First-principles data

r2SCAN gives Nb2Co2InBi in I-42d an energy separation ΔE to the next valence band of 0.00 eV.
r2SCAN predicts that K4P2S6·4H2O in P21/c has a minimum H–O interatomic distance of 0.97 Å, a minimum P–S interatomic distance of 2.02 Å and a minimum K–O interatomic distance of 2.76 Å.
r2SCAN predicts that Ra2EuSbO6 in Fm-3m has an antimony 5p occupation number per atom of 1.1, a normalized first moment of the occupied Sb 5p projected density of states about the VBM of -4.33 eV, an oxygen 2p occupation number per atom of 5.1 and a normalized first moment of the occupied O 2p projected density of states about the VBM of -2.02 eV.
r2SCAN gives CsRbCeF6 in P-31c a volume per atom of 24.7 Å³ per atom.